DFT results

Within r²SCAN+rVV10, the short-circuited Rh/o-Hf$_{0.5}$Zr$_{0.5}$O$_{2}$/Rh heterostructure (polar Pca2_1 phase, all layers (111)-oriented) (6 cation planes thick, ordered alloy, fcc Rh strained to fit the film, abrupt single-domain model, polarization counted from cubic fluorite, with 1/2 F added for each outermost cation at its top interface, polarized away from the top interface, at the interface that the polarization points away from) (remark: not checked against measurements) is found to have a signed distance from the film's outermost cation plane to its outermost oxygen atom (outward positive) of 2.12 Å.